Computed values

C₄H₅N₃ [Cmc2₁, orthorhombic] / r²SCAN+rVV10 / minimum hydrogen–nitrogen bond distance d_min 1.02 Å / minimum carbon–hydrogen bond distance d_min 1.09 Å / minimum carbon–nitrogen bond distance d_min 1.16 Å
Ba-Y-Ni compound BaYNi₁₀ [Pmmm, orthorhombic] / r2SCAN / shortest Ni–Ni distance 2.38 Å / minimum yttrium–nickel bond distance d_min 2.78 Å / minimum barium–nickel bond distance d_min 2.94 Å
barium copper sulfide (BaCuS₃) [P2₁, monoclinic] / r²SCAN+rVV10 / shortest S–S distance 2.07 Å / minimum copper–sulfur bond distance d_min 2.24 Å / minimum barium–sulfur bond distance d_min 3.14 Å
CrMn₃P₆Te₂O₂₄ [P1, triclinic] / r²SCAN+U / minimum phosphorus–oxygen bond distance d_min 1.49 Å / minimum manganese–oxygen bond distance d_min 1.89 Å / minimum tellurium–oxygen bond distance d_min 1.90 Å / minimum chromium–oxygen bond distance d_min 1.92 Å
HgFr₂Po₂ [C2/m, monoclinic] / r²SCAN+rVV10 / minimum mercury–polonium bond distance d_min 2.71 Å / minimum francium–polonium bond distance d_min 4.02 Å
Ca-Pt-Ga compound CaPt₂Ga [R3̄m, rhombohedral] / r2SCAN / minimum platinum–gallium bond distance d_min 2.54 Å / minimum calcium–platinum bond distance d_min 3.12 Å / minimum calcium–gallium bond distance d_min 3.22 Å
BaCuPdF6 [C2] / r2SCAN / minimum copper–fluorine bond distance d_min 1.92 Å / minimum palladium–fluorine bond distance d_min 2.14 Å / minimum barium–fluorine bond distance d_min 2.58 Å
Ra3Cr2H12 [P-3m1] / r2SCAN / minimum chromium–hydrogen bond distance d_min 1.72 Å / minimum radium–hydrogen bond distance d_min 2.76 Å
Co-Ni-Ga compound Co₂NiGa₈ [Cmmm, orthorhombic] / r2SCAN / minimum cobalt–gallium bond distance d_min 2.36 Å / minimum nickel–gallium bond distance d_min 2.44 Å
MnOF [Imma, orthorhombic] / r²SCAN+U / minimum manganese–oxygen bond distance d_min 1.87 Å / minimum manganese–fluorine bond distance d_min 1.94 Å
Cu-Au-Zn compound Cu₂AuZn₂ [P4/mbm, tetragonal] / r2SCAN / minimum copper–zinc bond distance d_min 2.45 Å / minimum copper–gold bond distance d_min 2.75 Å
Ba-Ni compound BaNi₅ [P6/mmm, hexagonal] / r2SCAN / shortest Ni–Ni distance 2.44 Å / minimum barium–nickel bond distance d_min 2.97 Å
skutterudite Pt₄BaGe₁₂ / r2SCAN / shortest Ge–Ge distance 2.50 Å / minimum platinum–germanium bond distance d_min 2.52 Å / minimum barium–germanium bond distance d_min 3.38 Å
RuO2 [Pa-3] / r2SCAN / minimum ruthenium–oxygen bond distance d_min 1.98 Å
Zn-In compound ZnIn₅ [C2/m, monoclinic] / r2SCAN / minimum zinc–indium bond distance d_min 2.96 Å / shortest In–In distance 3.23 Å
lithium thorium phosphide (Li₂ThP₂) [P3̄m1, trigonal] / r2SCAN / minimum lithium–phosphorus bond distance d_min 2.59 Å / minimum thorium–phosphorus bond distance d_min 2.91 Å